First-principles data

pyrophanite (MnO3Ti), (0001) plane strained biaxially by -4.5%, remaining dimensions unchanged / HSE06 hybrid DFT / calculated electronic band gap 2.39 eV
La2LiNiSb4 (space group P-4m2, No. 115) / DFT (PBE) / calculated electronic band gap 0.00 eV
Ga3In9S5Se6Te (space group P31m, No. 157), (0001) in-plane biaxial strain of -2% / PBE0@PBE / calculated electronic band gap 2.36 eV
wurtzite SiGe (space group P63mc) / GW (G₀W₀@PBE) / calculated electronic band gap 0.91 eV; vs observed: Si0.5Ge0.5 (alloy, amorphous): optical gap 1.45 eV (film, hydrogenated a-Si,Ge:H, about 50 at.% Ge, glow discharge, Tauc plot)